* NiAl3 (space group Pnma, orthorhombic), cementite-type structure, axes c < a < b, in tension along [001], other stresses relaxed: DFT-r2SCAN minimum eigenvalue of the acoustic tensor at 13.8% tensile strain 17.2 GPa
* Ni2Si (space group Pnma, orthorhombic), randomly distributed substitutional Ni on Si sites, 19% Si-site defects, equivalent to 6.2 in every 100 lattice sites, spins initialized ferromagnetically: DFT-PBEsol volumetric mass density 7.95 g/cm^3, volume change relative to the perfect crystal with the same number of lattice sites (uncertainty at least 0.5 percentage points) -0.6 %
* Al(CH3CH(CH2)CH3)2F* decomposition to Al(CH3CH(CH2)CH3)2* + F* on the Al termination of Ni2Al3(10-11): r²SCAN+rVV10//rev-vdW-DF2 (remark: the same calculation in rev-vdW-DF2 missed its lab check) activation barrier relative to the adsorbed reactant 0.68 eV, Ea,app (from the gas-phase reactant) -1.61 eV
* Cl-covered GaN(0001), θ = 0.75 per top Ga atom, recoil ejection of Ga from the surface, kick along the outward normal to the Ga atom, which has 3 Ga-N and 2 Ga-Cl bonds to the surface and lies 2.12 Å below the highest atom, 1.05 nm² cell at 0 K, one trajectory after a recoil of 7.093 eV, the departing fragment being the kicked atoms with any ligands that hung on them, less any that have broken away: r²SCAN molecular dynamics (remark: may be off, as the trajectory didn't conserve energy well) fragment rise at 13.47 fs 0.58 Å, fragment rise at 25.66 fs 1.02 Å, fragment rise at 48.11 fs 1.54 Å, fragment rise at 81.8 fs 2.02 Å, fragment rise at 123.9 fs 2.50 Å, fragment rise at 180.04 fs 3.01 Å
* hydrogen-terminated silicon (111) surface with a single hydrogen atom on every outermost silicon atom, ordered monolayer of the alkene C9H10 (Si-H* + R-CH=CH2 → Si-CH2CH2R*, R = benzyl), molecular coverage 3.13 nm⁻², 2 per periodic cell: rev-vdW-DF2 (remark: this kind of calculation missed its lab check; such tilts were far too large) tail tilt ⟨θ⟩ from the surface normal 65 deg
* N on O's site in amorphous Ga-Zn oxide (Ga:Zn = 5:1), at an O site originally bonded to Ga at 1.81 Å, Ga at 1.92 Å, Zn at 2.02 Å: DFT-HSE06 (remark: a learned potential made the glass; not checked against measurements, and a related check on crystals missed; a single hole may be bound too weakly; one site in one model) U_eff 0.02 eV
* amorphous indium zinc oxide with an atomic In:Zn ratio of 1:3, Zn atom (bonded to 4 O; 2.70 Å from the defect) at interstitial H (charge -1; as a hydroxyl; nearest metals Zn at 2.4 Å, Zn at 2.7 Å, Zn at 2.7 Å, In at 2.8 Å and In at 2.9 Å): HSE06 on r²SCAN geometries (remark: such values missed their lab check; a learned potential made the glass; it may ionize in a larger cell; metals trap two of the electrons, and in HSE06 such forms are almost never as stable as charge +1; includes a lasting rearrangement of the glass) ⁶⁷Zn C_Q -12.6 MHz
* reaction HfBr4* + SiH3* → HfBr3* + SiH3Br* on HfSi(210) with Si termination (axis convention b < c < a): rev-vdW-DF2 (remark: this method missed its lab check; close to its periodic image, so may depend on the cell's size; a lower minimum lies just before the saddle) activation barrier from reactants adsorbed at infinite separation 1.40 eV
* amorphous 2:1:3 indium-gallium-zinc oxide, Zn atom (bonded to 3 O; to 4 O without the defect; 2.11 Å from the defect) at an O vacancy (charge 0; the missing O was bonded to 2 In and 2 Zn; nearest metals In at 1.3 Å, Zn at 2.1 Å, In at 2.4 Å, Zn at 3.1 Å and Zn at 3.1 Å): DFT-r2SCAN (remark: such values missed their lab check; a learned potential made the glass) ⁶⁷Zn C_Q 14.2 MHz, electric-field-gradient (EFG) asymmetry η 0.58
* CO-precovered Mo(110) (9.1 CO per nm²) with adsorbed Mo(CH2CHCH2)4, periodic surface cell of 1.75 square nanometres: optB88-vdW//rev-vdW-DF2 (remark: the same calculation in rev-vdW-DF2 missed its lab check on clean surfaces; includes a transfer of charge that depends on the cell, and is probably overstated) adsorption energy, with more negative values meaning stronger binding -1.13 eV
* a-InGaZnO4 cooled at a rate of 3 × 10¹² K/s, In atom (neighbours O at 2.17, 2.17, 2.20, 2.23 and 2.34 Å; H at 1.93 Å; nearest metal Ga at 3.05 Å; 1.93 Å from the defect) at an O vacancy holding two H (charge +2; as one H on metal and a hydroxyl; the missing O was bonded to 2 In and 2 Zn; nearest metals In at 2.1 Å, In at 2.1 Å, Zn at 2.2 Å, Zn at 2.5 Å and Ga at 3.4 Å): r²SCAN ΔSCF (remark: not checked against measurements; a learned potential made the glass; without the cell's charged background, about 0.2 eV higher per unit of positive charge) In 3d chemical shift in binding energy, referenced to the average of all In sites in the defect-free film 0.57 eV
* gas-phase abstraction Co(Me-amd)2 + H → Co(CH3NC(CH3)NCH2)(Me-amd) + H2, Me-amd: N,N'-dimethylacetamidinate: ωB97M-V//ωB97X-D3(BJ) (remark: this method missed its lab check on transition metals' reaction enthalpies; spin-contaminated) enthalpy of reaction at 298 K -77.9 kJ mol⁻¹, Gibbs free energy change for the reaction at 100 °C and 1 bar -83.8 kJ mol⁻¹, Gibbs free energy change for the reaction at 200 °C and 1 bar -85.5 kJ mol⁻¹, Gibbs free energy change for the reaction at 300 °C and 1 bar -87.1 kJ mol⁻¹, Gibbs free energy change for the reaction at 400 °C and 1 bar -88.8 kJ mol⁻¹
* a-SiOₓ (x = 1.75, Si40O70 model), one triplet O2 molecule, at one cell's bottleneck, in a ring of 8 Si and 8 O atoms, centred 2.3 Å from the nearest atom of the undisturbed glass, closest contact O to O 2.65 Å: r²SCAN+rVV10 (remark: the glass is a bond-switching model; the search can miss sites where the gas takes an electron or reacts) hopping distance for the barrier crossing 5.9 Å, maximum host-atom displacement between the endpoints of the migration step 0.1 Å, ΔE‡ for that one hop from the shallower to the deeper site (coarser settings) 0.32 eV, energy barrier for that single jump from its lower-energy side at coarser settings 0.39 eV
* h-BN (space group P6_3/mmc, hexagonal), (V_N–Be_B) defect complex, at the measured lattice, charge +1, spin 1/2, about Cs symmetry, nucleus: B with 3 N at 1.43 to 1.48 Å, 2.39 Å from the atom with the most spin, mean of 2 alike: DD-PBE0 on HSE06 geometries (remark: this charge is never the stable one) isotropic hyperfine parameter a for ¹¹B 11.5 MHz, A_dip(¹¹B) (A∥ = A_iso + 2A_dip) 1.72 MHz, boron-11 quadrupole coupling constant (QCC) 3.60 MHz, atomic spin population (Voronoi partitioning) 0.012 electrons
* α-cristobalite SiO2(101) with 4.9 single silanols per nm², reaction O-H* + GeCl4 + pyridine → O-GeCl3* + pyridine·HCl (first ligand exchange), 1.63 nm² cell: HSE06-D3(BJ)//r²SCAN+rVV10 (remark: not checked against measurements) pre-reaction co-adsorption energy of both molecules, negative if bound -1.48 eV, ΔE from infinitely separated reactants to infinitely separated products -0.43 eV, E(separated products) − E(separated reactants) at the best site found -0.60 eV, energy of the adsorbed products relative to the separated reactants, prior to desorption -1.78 eV, desorption energy of the gas-phase product 1.35 eV
* bare TiN(100), surface Ti atom (bonded to 5 N, and to C of the adsorbate; 0.1 Å below the adsorbate-free surface's top heavy atom) beside the adsorbed product of the step CCTBA → CO* + C11H10Co2O5* (CCTBA dissociates at its Co-C bond), coverage 0.86 per nm²: r²SCAN ΔSCF on r²SCAN+rVV10 geometries (remark: its lab check passed, but had no case like this; its calibration, in a metal, may not carry over; the product may have lower forms) EB(Ti 2p3/2) (EF = 0, calibrated to one experimental line) 454.63 eV
* V_O near the Al2O3/GaAs(001) interface (As-terminated GaAs), a-Al2O3 region, 2.2 Å from interface 1 (top face of As-terminated GaAs(001) facing Al2O3), 4-fold coordinated to Al: DFT-HSE06 (remark: one site in one model) spin-only total magnetic moment of the supercell, charge state +1 1 μ_B, shortest distance between Al atoms on opposite sides of the vacancy, charge state +1 2.94 Å, largest Hirshfeld atomic magnetic moment, on Al, in charge state +1 0.46 μ_B
* gaseous ZrFCl, name: chlorofluorozirconium: G0W0@ωB97X-D3(BJ)//ωB97X-D3(BJ) (remark: not checked against measurements) EB of occupied level 1 (numbered from the HOMO, degenerate levels grouped) 7.5 eV, EB of occupied level 2 (numbered from the HOMO, degenerate levels grouped) 7.8 eV, EB of occupied level 3 (numbered from the HOMO, degenerate levels grouped) 11.9 eV, EB of occupied level 4 (numbered from the HOMO, degenerate levels grouped) 12.6 eV, EB of occupied level 5 (numbered from the HOMO, degenerate levels grouped) 14.8 eV, EB of occupied level 6 (numbered from the HOMO, degenerate levels grouped) 15.3 eV
* Sr-Hf co-doped wurtzite AlN with 12.5% Sr and 12.5% Hf on the cation sites, zero stress, one Al36Sr6Hf6N48 SQS supercell, coherent switching path through the planar layered-hexagonal structure: DFT (LDA) (remark: not checked against measurements) E_reversed − E_initial (dopants fixed in place) -14.8 meV per formula unit, spontaneous polarisation along c, taken as half the switched charge 118.9 μC cm⁻²
* bare W(110), C atom (bonded to H, 2 C and Ru, and to W of the surface; one of 2 alike) of intact adsorbed RuCp2, coverage 0.88 per nm²: RPBE ΔSCF on r²SCAN+rVV10 geometries (remark: not checked against measurements; partly dissociated, with a bond stretched by over 18%) vacuum-referenced C 1s binding-energy shift (work function of the adsorbate-free surface added) vs. C bonded to H, 2 C and Ru in gas-phase bis(cyclopentadienyl)ruthenium -1.00 eV
* shorted FeCAP made of (001)-oriented Pca21 HfO2 and W(110) electrodes, 8 cation planes thick, bcc W strained to fit the film, abrupt single-domain model, polarization counted from cubic fluorite, with 1/2 O removed and 1/2 N added for each outermost cation at its top interface, polarized away from the top interface: PBEsol with a finer k-mesh on r²SCAN+rVV10 geometries (remark: the same calculation in HSE06 missed its lab check) electron barrier Φe at the interface with negative bound polarization charge 1.50 eV, electron SBH at the interface on the head side of the polarization vector 2.01 eV, hole Schottky barrier height with polarization pointing away from the interface 2.91 eV, p-type Schottky barrier with polarisation pointing towards the interface 2.40 eV
* (010)-oriented β-Ga2O3 with a hydroxylated surface, 5.8 terminal and 5.8 bridge-bonded OH per nm², reaction O-H* + O-ZnEt* → (O)2Zn* + C2H6 (later ligand exchange; following O-H* + ZnEt2 → O-ZnEt* + C2H6; the grafted Zn is bonded to one O and two OH of the surface), 1.37 nm² simulation cell: transition-state theory on RPBE//r²SCAN+rVV10 (remark: r2SCAN+rVV10 missed its lab check on barriers; a higher saddle may lie on the way) base-10 logarithm of the barrier-crossing rate constant in s⁻¹ at 100 °C -6.5, base-10 logarithm of the barrier-crossing rate constant in s⁻¹ at 200 °C -2.5, base-10 logarithm of the barrier-crossing rate constant in s⁻¹ at 300 °C 0.0, base-10 logarithm of the barrier-crossing rate constant in s⁻¹ at 400 °C 1.9
* bixbyite In2O3 (space group Ia-3, cubic), vanadium substituting for In, charge +1, spin 1/2, on the In site with 6 O at a mean 2.19 Å, about C2 symmetry, nucleus: In with 6 O at 2.17 to 2.27 Å, 3.78 Å from the atom with the most spin, mean of 2 alike: PBEsol on HSE06 geometries indium-115 quadrupole coupling constant eQV_zz/h 157 MHz, atomic spin population (Voronoi partitioning) 0.001 electrons
* HfZrO4 (space group Pc), Sr on Hf's site next to Ti on Hf's site, an ordered alloy, in its lowest form at each charge: DD-r²SCAN (remark: the pair may not be bound; its two charges lie on unlike sites or axes; not checked against measurements) (3-/4-) level relative to the valence band maximum 5.70 eV, pressure coefficient of the (-3/-4) transition level relative to the valence band maximum 32 meV/GPa, pressure coefficient of the energy separation from the (-3/-4) level up to the CBM -18 meV/GPa
* a single W adatom on Al(111) with Mg in a quarter of its top layer: transition-state theory on RPBE (remark: not checked against measurements; the adatom is metastable, as it's lower once it enters or rearranges the surface; functionals disagree on its spin; the added element's arrangement is assumed; the prefactor is assumed, and may be tenfold off) rate constant kex(25 °C) per path for exchange with a surface atom 2.3e+10 s⁻¹, rate constant kex(100 °C) per path for exchange with a surface atom 8.8e+10 s⁻¹, rate constant kex(250 °C) per path for exchange with a surface atom 4.5e+11 s⁻¹
* O vacancy near the interface of the (001) face of monoclinic ZrO2 on amorphous SiO2, interface 2, 0.5 Å deep in monoclinic ZrO2, coordination 1 Si + 2 Zr: TASK (remark: one site in one model; a nearby site is lower; a lower state of another sort isn't counted; the same calculation in HSE06 missed its lab check) Et − EV (+2/0, m-ZrO2) 3.74 eV
* 2H-MoSe2 (space group P63/mmc), Ce on Mo's site, with chemical potentials relative to the elements of 0 eV for Ce and 0 eV for Mo: r²SCAN+rVV10 with HSE06 band edges (remark: not checked against measurements) formation energy at the VBM for charge state 0 0.31 eV, formation energy at the VBM for charge state -1 0.58 eV, formation energy at the VBM for charge state -2 1.29 eV, ΔHf (EF = E_VBM + Eg/2) -0.12 eV
* amorphous 3:1:1 indium-gallium-zinc oxide, O atom (bonded to 1 In, 1 Ga and 1 Zn; 2.81 Å from the defect) at an O vacancy holding one H (charge -1; as H on metal; the missing O was bonded to 2 In and 2 Zn; nearest metals Zn at 1.7 Å, In at 1.9 Å, Zn at 2.2 Å, In at 2.4 Å and Zn at 3.3 Å): HSE06 on r²SCAN geometries (remark: such values missed their lab check; a learned potential made the glass; it may ionize in a larger cell; metals trap two of the electrons, and in HSE06 such forms are almost never as stable as charge +1; the sign means little, as η is near 1) ¹⁷O NMR quadrupolar coupling parameter C_Q 3.18 MHz
* reaction Al(N(CH3)2)(Me-amd)* → Al(Me-amd)* + N(CH3)2* on Al-terminated NiAl(100), Me-amd: N,N'-dimethylacetamidinate: optB88-vdW//rev-vdW-DF2 (remark: the same calculation in rev-vdW-DF2 missed its lab check) activation barrier relative to the adsorbed reactant 0.83 eV
* amorphous In-Ga oxide (In:Ga = 1:5), O atom (neighbours Ga at 1.88 Å (which has 5 O), Ga at 1.89 Å (5 O), Ga at 1.98 Å (4 O); 2.93 Å from the defect) at an O vacancy (charge 0; the missing O was bonded to 3 Ga; nearest metals Ga at 1.4 Å, Ga at 1.7 Å, Ga at 2.8 Å, Ga at 3.1 Å and Ga at 3.3 Å): r²SCAN with a full core hole (remark: such values missed their lab check; a learned potential made the glass; includes a lasting rearrangement of the glass) E_onset(with defect) − E_onset(without defect) for the same atom's O K-edge absorption -0.77 eV, O K-edge XAS spectral centroid relative to that of the same atom in the absence of the defect 0.10 eV
* ferroelectric orthorhombic HfO2, (H_i–Ti_Hf) defect complex, charge -3, spin 1, about C1 symmetry, nucleus: Hf with 7 O at 2.05 to 2.22 Å, 3.46 Å from the atom with the most spin: PBEsol on HSE06 geometries (remark: the electron may be partly the host's own) atomic spin population (Voronoi partitioning) 0.017 electrons
* hydrogenated a-C containing 36 atom % H (C96H54 supercell), reaction C-C + HBr → C-Br + H-C of one molecule with one C-C bond, at one 1.58 Å bond picked for a low transition state, with the attacked C bonded to 1 H and 2 C, and the leaving C to 4 C at angles of 91°, 113° and 133° to the bond: rev-vdW-DF2 on r²SCAN+rVV10 geometries (remark: the same calculation in r2SCAN+rVV10 missed its lab check on reaction energies; the glass is a bond-switching model; the search may have missed a lower form) reaction energy relative to the gas-phase molecule and the pristine glass (negative = exothermic) -0.96 eV